DFT results

gaseous chlorodimethylaluminium (AlMe2Cl), C atom (bonded to 3 H and Al; one of 2 alike), isolated molecule by r2SCAN+rVV10 -> interatomic distance between bonded C and H atoms 1.09 angstrom, interatomic distance between bonded C and Al atoms 1.94 angstrom
Ir(111), with a quarter layer of O in fcc hollows (2×2), C atom (in C14H17Ru; bonded to 3 H and C) of the adsorbed product of the step Ru(EtCp)2 → C14H17Ru* + H* (Ru(EtCp)2 dissociates at a C-H bond of an ethyl's CH3), coverage 0.98 per nm² by r2SCAN+rVV10 (remark: the product may have lower forms) -> interatomic distance between bonded C and H atoms 1.09 angstrom, bond distance R(C–C) 1.52 angstrom, height above the topmost non-hydrogen atom of the adsorbate-free surface 2.8 angstrom
clean (110) surface of RuAl, C atom (bonded to 3 H and Si; one of 3 alike) of intact adsorbed SiMe3(NMe2), coverage 1.00 per nm² by r2SCAN+rVV10 -> interatomic distance between bonded C and H atoms 1.09 angstrom, interatomic distance between bonded C and Si atoms 1.88 angstrom, height above the topmost non-hydrogen atom of the adsorbate-free surface 5.3 angstrom
clean Si(100)-p(2×2) surface with asymmetric dimers, C atom (bonded to H, O and 2 C) of intact adsorbed iPrOH, coverage 0.85 per nm² by r2SCAN+rVV10 -> interatomic distance between bonded C and H atoms 1.09 angstrom, interatomic distance between bonded C and O atoms 1.50 angstrom, bond distance R(C–C) 1.50 angstrom, height above the topmost non-hydrogen atom of the adsorbate-free surface 1.6 angstrom
non-crystalline SiO₂ carrying 4.1 OH per nm² of surface, C atom (in a molecule with no bond to the surface; bonded to 3 H and O) of intact adsorbed MeOH, coverage 0.69 per nm² by r2SCAN+rVV10 (remark: one small patch, and a learned potential made the glass; the surface is metastable, as it has a lower form) -> interatomic distance between bonded C and H atoms 1.09 angstrom, interatomic distance between bonded C and O atoms 1.43 angstrom, height above the topmost non-hydrogen atom of the adsorbate-free surface -0.5 angstrom
clean monoclinic HfO₂(1̄11) surface, C atom (bonded to 3 H and C) of intact adsorbed EtSH, coverage 0.76 per nm² by r2SCAN+rVV10 (remark: at best metastable, as a reacted form is lower) -> interatomic distance between bonded C and H atoms 1.09 angstrom, bond distance R(C–C) 1.52 angstrom, height above the topmost non-hydrogen atom of the adsorbate-free surface 2.4 angstrom
clean (101̄0) surface of AlN, C atom (bonded to H and 2 C; one of 5 alike) of intact adsorbed aniline, coverage 1.08 per nm² by r2SCAN+rVV10 -> interatomic distance between bonded C and H atoms 1.08 angstrom, bond distance R(C–C) 1.39 angstrom, height above the topmost non-hydrogen atom of the adsorbate-free surface 3.0 angstrom
bare W(110), C atom (bonded to H and 2 C, and to W of the surface) of intact adsorbed acetylacetone (enol), coverage 0.88 per nm² by r2SCAN+rVV10 -> interatomic distance between bonded C and H atoms 1.08 angstrom, C-C bond length (min) 1.44 angstrom, longest C-C bond distance 1.47 angstrom, distance from adsorbate C to the bonded surface W atom 2.20 angstrom, height above the topmost non-hydrogen atom of the adsorbate-free surface 2.3 angstrom
surface-hydroxylated m-ZrO₂(1̄11) (4.5 OH_br/nm²), C atom (in C9H24N3Zr; bonded to 3 H and C; one of 3 alike) of the adsorbed product of the step O-H* + Zr(NEtMe)4 → O-Zr(NEtMe)3* + HNEtMe, coverage 0.75 per nm² by r2SCAN+rVV10 (remark: the product may have lower forms) -> interatomic distance between bonded C and H atoms 1.09 angstrom, bond distance R(C–C) 1.52 angstrom, height above the topmost non-hydrogen atom of the adsorbate-free surface 2.1 angstrom
bare Cu(111) slab, C atom (bonded to 3 H, and to 3 Cu of the surface) of intact adsorbed CH3, coverage 1.14 per nm² by r2SCAN+rVV10 -> interatomic distance between bonded C and H atoms 1.10 angstrom, smallest r(C–Cu) to a substrate atom 2.20 angstrom, maximum C–Cu bond distance to the substrate 2.21 angstrom, height above the topmost non-hydrogen atom of the adsorbate-free surface 1.7 angstrom
Ru(0001)-(2×2) with 0.25 ML of O in hcp sites, C atom (bonded to 2 H, N and C; one of 2 alike) of intact adsorbed SiMe3(NEt2), coverage 0.99 per nm² by r2SCAN+rVV10 -> interatomic distance between bonded C and H atoms 1.10 angstrom, interatomic distance between bonded C and N atoms 1.46 angstrom, bond distance R(C–C) 1.52 angstrom, height above the topmost non-hydrogen atom of the adsorbate-free surface 2.4 angstrom
bare Mo(110), C atom (bonded to H, C and S, and to Mo of the surface) of intact adsorbed thiophene, coverage 0.89 per nm² by r2SCAN+rVV10 (remark: at best metastable, as a reacted form is lower) -> interatomic distance between bonded C and H atoms 1.09 angstrom, bond distance R(C–C) 1.47 angstrom, interatomic distance between bonded C and S atoms 1.81 angstrom, distance from adsorbate C to the bonded surface Mo atom 2.18 angstrom, height above the topmost non-hydrogen atom of the adsorbate-free surface 2.3 angstrom